Sr₂TiTaO₆ (Fm3̄m), point defect V_Sr⁰, 30-atom cell / PBEsol+DMFT / largest paramagnetic-state d-shell local moment at long times: 0.034 Bohr magnetons / largest instantaneous d-shell moment m_inst: 1.136 Bohr magnetons
Ti₃CuAg₂S₈ (R3̄m) / PBEsol+DMFT / largest paramagnetic-state d-shell local moment at long times: 0.047 Bohr magnetons / largest instantaneous d-shell moment m_inst: 1.450 Bohr magnetons / quasiparticle mass enhancement: 1.037
Mn₇FeB₈ (Cm) / PBEsol+DMFT / largest paramagnetic-state d-shell local moment at long times: 1.222 Bohr magnetons / largest instantaneous d-shell moment m_inst: 2.196 Bohr magnetons
Rh₄Co₅ (I4/mmm), point defect Fe_Co (next to 8 Co and 4 Rh), 1 in 15 / PBEsol+DMFT / largest paramagnetic-state d-shell local moment at long times: 2.193 Bohr magnetons / largest instantaneous d-shell moment m_inst: 2.608 Bohr magnetons
PbMn2Cl6 (P-31m), (11-20) surface, 9.7 Å film / PBEsol+DMFT / largest paramagnetic-state d-shell local moment at long times: 4.867 Bohr magnetons / largest instantaneous d-shell moment m_inst: 4.880 Bohr magnetons
FeB4 (P63/mmc), (10-10) surface, 4.9 Å film / PBEsol+DMFT / largest paramagnetic-state d-shell local moment at long times: 1.929 Bohr magnetons / largest instantaneous d-shell moment m_inst: 2.377 Bohr magnetons
IrPt₄Ni₅ (P4/mmm), point defect Pd_Pt (site 2 of 2), 25% Pd / PBEsol+DMFT / largest paramagnetic-state d-shell local moment at long times: 0.391 Bohr magnetons / largest instantaneous d-shell moment m_inst: 1.070 Bohr magnetons
Li2ScMnSe4 (P2/m) / PBEsol+DMFT / largest paramagnetic-state d-shell local moment at long times: 4.020 Bohr magnetons / largest instantaneous d-shell moment m_inst: 4.132 Bohr magnetons
MnRuIn2Sn2 (P4212) / PBEsol+DMFT / largest paramagnetic-state d-shell local moment at long times: 2.951 Bohr magnetons / largest instantaneous d-shell moment m_inst: 3.221 Bohr magnetons
CsVS₂O₈ (P3̄) / PBEsol+DMFT / largest paramagnetic-state d-shell local moment at long times: 1.962 Bohr magnetons / largest instantaneous d-shell moment m_inst: 2.147 Bohr magnetons
Sc₅Fe₂Cu (Fmmm) / PBEsol+DMFT / largest paramagnetic-state d-shell local moment at long times: 0.406 Bohr magnetons / largest instantaneous d-shell moment m_inst: 1.799 Bohr magnetons
Ni₃Ge (100) (I4/mmm), 3.6 Å film / PBEsol+DMFT / largest paramagnetic-state d-shell local moment at long times: 0.447 Bohr magnetons / largest instantaneous d-shell moment m_inst: 1.013 Bohr magnetons / quasiparticle mass enhancement: 2.112
Fe₄Pt₃Ni₇ (P4/mmm), point defect Li_Ni (site 4 of 4), 14.3% Li / PBEsol+DMFT / largest paramagnetic-state d-shell local moment at long times: 2.464 Bohr magnetons / largest instantaneous d-shell moment m_inst: 2.705 Bohr magnetons
Fe₅PtPd₃Ni (110) (P4mm), 3.7 Å film / PBEsol+DMFT / largest paramagnetic-state d-shell local moment at long times: 2.950 Bohr magnetons / largest instantaneous d-shell moment m_inst: 3.047 Bohr magnetons
CsVMo₂O₈ (P3̄m1) / PBEsol+DMFT / largest paramagnetic-state d-shell local moment at long times: 1.851 Bohr magnetons / largest instantaneous d-shell moment m_inst: 2.115 Bohr magnetons
MnFe₃PtPd (Pmm2) / PBEsol+DMFT / largest paramagnetic-state d-shell local moment at long times: 3.561 Bohr magnetons / largest instantaneous d-shell moment m_inst: 3.725 Bohr magnetons
V₅S₄ (I4/m), point defect Ag_V (12-fold site), 1 in 15 / PBEsol+DMFT / largest paramagnetic-state d-shell local moment at long times: 0.327 Bohr magnetons / largest instantaneous d-shell moment m_inst: 1.913 Bohr magnetons
ZrCo₂P₂ (112̄0) (P3̄m1), 5.4 Å film / PBEsol+DMFT / largest paramagnetic-state d-shell local moment at long times: 0.388 Bohr magnetons / largest instantaneous d-shell moment m_inst: 1.435 Bohr magnetons / quasiparticle mass enhancement: 1.418
L12 VIr₃, point defect As_Ir, 8.33% As / PBEsol+DMFT / largest paramagnetic-state d-shell local moment at long times: 0.378 Bohr magnetons / largest instantaneous d-shell moment m_inst: 1.857 Bohr magnetons
Nb2V3Mo2 (R-3m) / PBEsol+DMFT / largest paramagnetic-state d-shell local moment at long times: 0.381 Bohr magnetons / largest instantaneous d-shell moment m_inst: 1.921 Bohr magnetons / quasiparticle mass enhancement: 1.266
TaNb₃C₂N₂ (P6̄m2), point defect V_Nb⁰ (next to 6 N), 32-atom cell / PBEsol+DMFT / largest paramagnetic-state d-shell local moment at long times: 0.082 Bohr magnetons / largest instantaneous d-shell moment m_inst: 1.627 Bohr magnetons
Mg₆CrNiO₈ (P4/mmm), point defect V_O⁰ (next to 4 Mg and 2 Ni), 32-atom cell / PBEsol+DMFT / largest paramagnetic-state d-shell local moment at long times: 2.943 Bohr magnetons / largest instantaneous d-shell moment m_inst: 3.041 Bohr magnetons
RhIn₂ (101) (I4/mcm), 6.4 Å film / PBEsol+DMFT / largest paramagnetic-state d-shell local moment at long times: 0.060 Bohr magnetons / largest instantaneous d-shell moment m_inst: 1.145 Bohr magnetons / quasiparticle mass enhancement: 1.063
TiTaO₄ (P2₁/c) / PBEsol+DMFT / largest paramagnetic-state d-shell local moment at long times: 0.916 Bohr magnetons / largest instantaneous d-shell moment m_inst: 1.342 Bohr magnetons